First-principles data

Task: estimate the GGA-PBE result for SrCaPbTiO$_6$ [I$\bar{4}$] (-2.25% biaxial strain in the (001) plane) (remark: doubtful: it includes the strain energy of another functional's geometry).
Answer: energy relative to the unstrained structure 24.60 meV per atom

Task: estimate the GFN1-xTB (tight binding) result for SnGe [I2$_1$2$_1$2$_1$] (-2.4% biaxial strain in the (001) plane, other dimensions held).
Answer: energy relative to the unstrained structure 15.06 meV per atom and mean in-plane stress (negative in compression) -3.658 GPa

Q: What does SevenNet-0 (machine-learned potential) give for YSc2In2N5 [Cm] (-1% biaxial strain in the (001) plane)?
A: The energy relative to the unstrained structure is 2.309 meV per atom and the mean in-plane stress (negative in compression) is -2.943 GPa.

Task: estimate the PET-OMat-S (machine-learned potential) result for Nb$_2$PtPdSi$_2$ [Pmn2$_1$] (+2% biaxial strain in the (001) plane).
Answer: energy relative to the unstrained structure 12.41 meV per atom and mean in-plane stress (negative in compression) 6.279 GPa